Calculated properties

LC-ωPBE-D3(BJ)/SMD//B3LYP-D4 gives hydrolytic cleavage of the indium–oxygen bond of the In2O3 model compound In(OH)2(H2O)-OIn(OH)2(H2O) facilitated by aqueous NH3 (3 additional explicit water molecules, 1 M etchant, hydrolysis) (remark: this method missed its lab check; includes the metal's uptake of water; the metal may hold too few waters; forms with a further bridge, which can be much lower, were left out) a ΔG(separated reactants → reactant complex) at 25 °C of -48.8 kJ mol⁻¹ and a ΔG(separated reactants → product complex) at 25 °C of -16.9 kJ mol⁻¹.
HSE06 gives V_In near the Al2O3/In0.5Ga0.5As(001) interface (As-terminated In0.5Ga0.5As) (8.4 Å into the In0.5Ga0.5As from interface 2, lower As-terminated (001) In0.5Ga0.5As surface against Al2O3, 4 As nearest neighbours) (remark: one site in one model; a metastable level; the defect moves or rebonds away from this site; a broken-symmetry spin state; this method missed its lab check; includes rebonding) an E_T,vert(-1→0) − E_V(In0.5Ga0.5As) of -0.14 eV, a Franck-Condon shift in the final state of the -1 → 0 charge transition of 0.32 eV and a ΔQ between the relaxed geometries of charge states 0 and -1 of 25.4 amu^½ Å.
HSE06//r2SCAN+rVV10 predicts that the removal of one surface atom as GeBr(g) on H-passivated Ge(111) (one H per top Ge atom) in which 4.8 H/nm² have been swapped for Br (periodic surface cell, 1.25 nm² in area) (remark: not checked against measurements; an upper bound) has a ΔE_removal at the most favorable site found, with any ligands drawn from the surface of 4.59 eV.
HSE06-D3(BJ)//r2SCAN+rVV10 gives the ligand transfer F* + Si(CH3)4 → CH3* + SiF(CH3)3, which hands CH3 to a top Y atom (originally bonded to 8 F) on YF3(010) (periodic surface cell, 1.66 nm² in area) (remark: not checked against measurements) a binding energy of the reactant on the surface before reaction (negative if bound) of -0.48 eV, a ΔE (separated reactants → separated products) of 1.25 eV, a reaction energy from the separated reactants to the adsorbed products, before desorption of 0.50 eV and a desorption energy of the gaseous reaction product of 0.75 eV.
LC-ωPBE-D3(BJ)/SMD//B3LYP-D4 with no outer waters and a literature proton hydration energy predicts that the aqueous half-reaction [VOF3(HF)(H2O)] + e⁻ ⇌ [VF4(OH)(H2O)]⁻ (remark: the same calculation in ωB97M-V/SMD missed its lab check; the method's mean absolute error on like measurements is 0.44 V) has a standard electrode potential relative to the standard hydrogen electrode (SHE) of 1.21 V.
DD-PBE0 on HSE06 geometries gives Mn_{Ga}–Al_{Ga} in hexagonal GaN (charge +1, spin 3/2, about C1 symmetry, nucleus: Ga with 4 N at 1.93 to 2.00 Å, 3.22 Å from the atom with the most spin) a ⁶⁹Ga quadrupole coupling constant of 15.1 MHz and a Voronoi spin population of the atom of 0.011 electrons.
PBEsol gives NbP (I41md, #109) (NbAs-type phase, under pure shear stress on (001) along [110]) a true shear stress at a shear strain of 1.4% of 1.59 GPa, a true shear stress at a shear strain of 3.5% of 3.98 GPa, a true shear stress at a shear strain of 7% of 7.90 GPa, a true shear stress at a shear strain of 10.5% of 11.4 GPa, a true shear stress at a shear strain of 14% of 14.3 GPa and a true shear stress at a shear strain of 17.5% of 16.2 GPa.
HSE06 on r2SCAN geometries predicts that an O atom (bonded to 3 In and 1 Zn at 1.96 to 2.37 Å) in amorphous In-Ga-Zn oxide (In:Ga:Zn = 2:1:3) (defect-free, quenched sample 6) (remark: such values missed their lab check; a learned potential made the glass) has a nuclear quadrupole coupling constant C_Q of ¹⁷O of 2.86 MHz.
rev-vdW-DF2//r2SCAN+rVV10 predicts that the etch step (*N)3Si(NH2) + HF(g) + H2O(g) → (*N)2SiF(NH2) + *NH + H2O(g) (HF breaking the Si-N back bond, with H2O as the proton's relay) on amorphous Si3N4 with 4.3 NH2 and 4.3 NH per nm² (at the Si that starts bonded to N at 1.73, N at 1.73, N at 1.79 and N at 1.79 Å, whose 1.79 Å bond breaks, 1.16 nm² cell) (remark: not checked against measurements; one patch of a glass that a learned potential made; one site of one small amorphous model; the product has a lower form; the surface is metastable, as it has a lower form) has an overall reaction energy at the best site identified (reactants and products both separated) of -1.90 eV.
binary-encounter-Bethe (BEB) theory on G0W0 levels//ωB97X-D3(BJ) gives gaseous ZnCl(OCH2CF3) (name: chloro(2,2,2-trifluoroethoxo)zinc) (remark: not checked against measurements) a total electron ionization cross section at 100 eV of 14.7 Å², a total electron ionization cross section at 200 eV of 13.0 Å², a total electron ionization cross section at 500 eV of 8.56 Å² and a total electron ionization cross section at 1000 eV of 5.47 Å².
PBE0-D3(BJ)/SMD//B3LYP-D4 gives hydrolytic Hf–N bond cleavage with H3O⁺ in acidic aqueous solution (oxidised hafnium nitride surface modelled as a Hf(OH)3-NH2 cluster) (3 additional explicit water molecules, 1 M etchant, hydrolysis) (remark: this method missed its lab check; the change with temperature is unreliable; the metal has fewer neighbors than in many solids, so may react far more easily than its film; the metal may hold too few waters; ωB97M-V's barriers on metals are below measured ones) a log10 of the Eyring rate constant per bond (s⁻¹) at 80 °C and 1 M etchant of 5.4 and a log10 of the Eyring rate constant per bond (s⁻¹) at 160 °C and 1 M etchant of 6.8.
r2SCAN+rVV10 on r2SCAN geometries gives cleavage on the (111) plane of ZnSe (F-43m) (cut between atomic planes 2.45 Å apart, with Zn outermost on one side and Se on the other) (remark: not checked against measurements; may depend on the slab's thickness) a relaxed W_sep (1×1 cell, total for the two surfaces) of 2.80 J m-2 and a rigid decohesion energy (sum over both surfaces, no relaxation) of 2.87 J m-2.
rev-vdW-DF2 gives cyclo[CH(CH3)CH2N(CH3)2SiO]* on Ni(111) a q_ads (Bader) of 0.72 e, a ΔΦ upon adsorption (1 adsorbate per 0.85 nm²) of -2.31 eV and a largest harmonic frequency of the adsorbed species of 3038 cm-1.
harmonic transition-state theory on optB88-vdW//rev-vdW-DF2 predicts that the decomposition of adsorbed Ni(CH3N(CH3)CH2CHN(CH3)CH3)Cl2 to adsorbed NiCl2 and CH3N(CH3)CH2CHN(CH3)CH3 species on the Al/Ni-terminated (110) surface of NiAl (remark: the same calculation in rev-vdW-DF2 missed its lab check on barriers) has a log10 of the forward rate constant in s⁻¹ at 200 °C of 10.8, a log10 of the forward rate constant in s⁻¹ at 300 °C of 11.4, a log10 of the forward rate constant in s⁻¹ at 400 °C of 11.8 and a log10(k_rev/s⁻¹) at 300 °C, per site at unit coverages of 11.0.
LDA gives the 8-formula-unit SrZrO3 perovskite supercell with 1 Cd substituted for Sr (zero stress, Pm, pseudocubic a ≤ b ≤ c) (remark: not checked against measurements; includes local shifts around the defects) an average polar shift of Zr in the a direction of 0.015 Å, a mean Zr polar displacement along the b axis of 0.004 Å and a mean polar off-centring of zirconium along the c axis of 0.000 Å.
rev-vdW-DF2 with HSE06 band edges gives the point defect W_{i} in ordered Ga0.25Al0.75P (P-43m, #215) (ordered compound, μ_i set to the pure elements) (remark: a lower state may be missing; not checked against measurements) a defect formation enthalpy with the Fermi energy at midgap of 4.19 eV and a thermodynamically stable charge state at E_F = E_VBM + E_g/2 of 1 e.